Simulation summary

WC predicts that AlGa2N3 (P6_3mc) has a ΔE_f of -1.1 eV atom⁻¹.
PBEsol predicts that TeSe (C2) (ordered C2 structure with 100% unlike-atom pairs) has a ΔE_f of 0.0 eV atom⁻¹.
LDA gives Ta2NbCN2 (Pm) (remark: doubtful: it includes the strain energy of another functional's geometry) a ΔE_f of -1.1 eV atom⁻¹.
r2SCAN gives RuW2NbO8 (Cmmm) (remark: doubtful: it includes the strain energy of another functional's geometry) a ΔE_f of -2.1 eV atom⁻¹.
PET-OMat-S (machine-learned potential) gives Al2In2NAs3 (R3m) a ΔE_f of -0.2 eV atom⁻¹.
In experiments on NbN (phase not stated), the formation enthalpy is -56.2 kcal/mol (298 K). PBEsol predicts that NbN (Fm-3m) has a ΔE_f of -1.2 eV atom⁻¹.
PBEsol gives AlB3N2P2 (P3m1) a ΔE_f of -0.6 eV atom⁻¹.
PBEsol gives Ni3Pt3Fe2 (P4mm) a ΔE_f of -0.1 eV atom⁻¹.
SevenNet-l3i5 (machine-learned potential) predicts that TaSbO5 (Cmmm) has a ΔE_f of -2.0 eV atom⁻¹.
r2SCAN gives AlGaInSb3 (Cm) a ΔE_f of -0.2 eV atom⁻¹.
PBE gives CsNi3Sn3 (Pmmn) a ΔE_f of 0.0 eV atom⁻¹.
PBE gives Na5In3O4 (Cmmm) a ΔE_f of -0.9 eV atom⁻¹.
PBE+D3(BJ) gives MoReS2Se2 (Pm) a ΔE_f of -0.6 eV atom⁻¹.
PET-OMat-S (machine-learned potential) predicts that MoNbN2 (Pmm2) has a ΔE_f of -0.8 eV atom⁻¹.
r²SCAN+rVV10 predicts that InBN2 (P-6m2) (remark: doubtful: it includes the strain energy of another functional's geometry) has a ΔE_f of 1.1 eV atom⁻¹.
PBE+D3(BJ) gives PbCa2O4 (Pbam) (remark: doubtful: it includes the strain energy of another functional's geometry) a ΔE_f of -2.3 eV atom⁻¹.